Q: What does transition-state theory on HSE06-D3(BJ)//r2SCAN+rVV10 give for the reaction O-H* + Ru(EtCp)2 → O-Ru(EtCp)* + EtCpH (Ru(EtCp)2 = bis(ethylcyclopentadienyl)ruthenium) on a-Al2O3 with an OH site density of 7.2 sites/nm² (1.11 nm² periodic slab, gas held at 10 Pa) (remark: r2SCAN+rVV10 missed its lab check on sticking probabilities; one patch of a glass that a learned potential made; the slab has a lower form)?
A: The log10 of the reverse rate constant in s⁻¹ (250 °C) is 9.4 and the log10 of the reaction probability per collision (250 °C) is -16.2.

Task: estimate the harmonic transition-state theory on rev-vdW-DF2 result for the reaction Cu(acac)2* → Cu(acac)* + acac* on Al-terminated θ-CuAl2(001) precovered with 1.6 acac per nm² (1.83 nm² cell, acac: acetylacetonate) (remark: this method missed its lab check on clean surfaces' barriers; the surface itself rearranges; the layer rearranges into a higher form than its reference, and a lower one may exist; it may split as it lands; the barrier may be far too high, as the path may not begin at the reactant's lowest pose; the saddle has no imaginary mode on a rigid slab; may be too fast, as any rise to the separated fragments isn't counted).
Answer: log10 of the forward rate constant in s⁻¹ (200 °C) 3.6, log10 of the forward rate constant in s⁻¹ (300 °C) 5.1 and log10 of the forward rate constant in s⁻¹ (400 °C) 6.2

Task: estimate the r2SCAN+rVV10 result for the reaction Ru(tmm)(CO)3 → C7H5O3Ru* + H* (by C-H scission; Ru(tmm)(CO)3 = tricarbonyl(trimethylenemethane)ruthenium) at a full inhibitor layer of pivalic acid (bound by tBuCOOH → C5H9O2* + ½ H2; 3.8 per nm²), less one molecule per cell, on bare Ru(0001) (1.57 nm² cell) (remark: not checked against measurements; the inhibitors move aside, over an unknown barrier).
Answer: reaction energy (from the separated reactants to the adsorbed products) -1.03 eV

Task: estimate the B2GP-PLYP-D3(BJ)//ωB97X-D3(BJ) result for the gas-phase dissociative ionization e⁻ + SiHCl2I → SiHCl2⁺ + I + 2 e⁻ (remark: not checked against measurements).
Answer: thermochemical threshold energy at 0 K 10.88 eV

Q: What does harmonic transition-state theory on optB88-vdW//rev-vdW-DF2 give for the surface reaction SiCH₃* + H* → CH₄* + Si* on the Si-terminated CoSi₂(111) surface (remark: the same calculation in rev-vdW-DF2 missed its lab check on barriers)?
A: The log10 of the forward rate constant in s⁻¹ (200 °C, per site at unit coverages) is -12.0, the log10 of the forward rate constant in s⁻¹ (300 °C, per site at unit coverages) is -7.6, the log10 of the forward rate constant in s⁻¹ (400 °C, per site at unit coverages) is -4.5 and the log10 of the backward rate constant in s⁻¹ (300 °C, per site at unit coverages) is -6.8.

Q: What does a collision-limit estimate on ωB97M(2)//PBE0-D3(BJ) give for the gas-phase reaction InF2(OH) → InF2 + OH (remark: not checked against measurements)?
A: The log10 of an upper bound on the high-pressure rate constant in s⁻¹ (200 °C) is -19.8, the log10 of an upper bound on the high-pressure rate constant in s⁻¹ (300 °C) is -13.3 and the log10 of an upper bound on the high-pressure rate constant in s⁻¹ (400 °C) is -8.8.

Q: What does HSE06 hybrid DFT give for Cd replacing Ga (CdGa) in beta-gallium sesquioxide (4i site, CN = 6 (O), d_avg = 2.00 Å, each μ equal to that of the pure element) (remark: not checked against measurements)?
A: The formation energy with Fermi level in mid gap is 3.85 eV, the most stable charge with Fermi level in mid gap is -1 e, the formation energy with Fermi level at valence band top (charge 0) is 5.00 eV and the formation energy with Fermi level at valence band top (charge -1) is 5.96 eV.

Q: What does PBEsol at r2SCAN's lattice give for C on O's site next to interstitial H in monoclinic HfO2 (space group P21/c) (charge +1, at a 3-fold site of O, C1 symmetry, local vibrational mode: the 2nd highest of 3, a bend or wag of H across its bond to C)?
A: The harmonic wavenumber is 1310 cm-1.

Task: estimate the ωB97M-V without VV10//ωB97X-D3(BJ) result for gaseous Mo(C4H6)(CO)3 (name: (butadiene)tricarbonylmolybdenum) (remark: not checked against measurements).
Answer: mean static electronic polarizability 20.9 Å³

Task: estimate the a mean-field microkinetic model on r2SCAN+rVV10//rev-vdW-DF2 (worse than guessing on published processes) result for the thermal ALD cycle MoF5 / purge / HCOOH / purge for Mo on Mo(110) (doses: 10 Pa for 2 s then 100 Pa for 10 s, with 5 s purges) (remark: this model missed its lab check; saturation is unsure, as dense layers rebuild the surface; self-limited growth).
Answer: net Mo growth per cycle (100 °C) 1.3 atoms/nm²

Q: What does HSE06 hybrid DFT give for an interstitial C defect in the near-interface region of a SiO2/4H-SiC(11-20) stack (0.9 Å into the amorphous SiO2 from interface 1, bonded to 1 C + 1 O at charge +2, bonded to 1 O at charge -2) (remark: one site in one model; this method missed its lab check)?
A: The isotropic O-17 hyperfine coupling of the atom with the most spin (charge state +1) is -37.5 MHz.

Q: What does HISS give for tungsten substituting for gallium together with added hydrogen near the amorphous HfO2/amorphous InGa3Zn2O8 interface (z = 4.0 Å into amorphous InGa3Zn2O8, with z = 0 at interface 1) (remark: one site in one model; shallow levels aren't counted; includes a wider rearrangement of the stack)?
A: The stable charge across the gap of amorphous InGa3Zn2O8 is 4 e.

Task: estimate the r2SCAN meta-GGA result for a Zn atom (neighbours O at 1.85, 1.92, 2.01 and 2.48 Å; nearest metal Zn at 2.98 Å; 1.92 Å from the defect) at an O vacancy (charge +2; the missing O was bonded to 3 In and 1 Zn; nearest metals Zn at 1.9 Å, In at 2.3 Å, In at 2.6 Å, In at 2.7 Å and In at 3.2 Å) in amorphous In-Zn oxide (In:Zn = 2:1) (remark: such values missed their lab check; a learned potential made the glass).
Answer: quadrupole coupling C_Q of ⁶⁷Zn 47.4 MHz and field-gradient asymmetry η 0.59

Q: What does rev-vdW-DF2 give for the reaction CH3CH2CH2CH* → CH3CH2CH2C* + H* on Al/Rh-terminated RhAl(110)?
A: The C-H distance in the transition state (breaking bond) is 1.60 Å, the magnitude of the transition state's imaginary frequency (rigid slab) is 689 cm-1, the net Bader charge on the adsorbate in the transition state is -0.78 e and the zero-point correction to the forward barrier is -0.14 eV.

Q: What does ωB97M-V/SMD//B3LYP-D4 give for Ti–N bond cleavage in Ti(OH)3-NHTi(OH)3 (a cluster model of an oxidized titanium nitride surface) by NH3 in aqueous solution (with 3 extra explicit water molecules and 1 M etchant, route where the new group first attaches to the metal) (remark: this method missed its lab check; the metal has fewer neighbors than in many solids, so may react far more easily than its film; the metal may hold too few waters; ωB97M-V's barriers on metals are below measured ones; forms with a further bridge, which can be much lower, were left out)?
A: The Gibbs energy barrier at 25 °C (largest rise from the reactants or any minimum reached first) is 47.0 kJ/mol and the log10 of the Eyring rate per bond in s⁻¹ (25 °C, 1 mol/L of etchant) is 4.6.

Task: estimate the r2SCAN with HSE06 band edges result for substitutional Te (TeC) in cubic diamond (carbon) (remark: an unsure finite-size correction).
Answer: zero phonon line (hole capture at charge +1) 3.11 eV, relaxation energy (hole capture at charge +1) 0.55 eV, mean phonon energy (hole capture at charge +1) 89 meV, lower bound on the Huang Rhys factor (hole capture at charge +1) 6.2, classical barrier to nonradiative capture (hole capture at charge +1) 2.99 eV and emission width at 300 K (hole capture at charge +1) 0.54 eV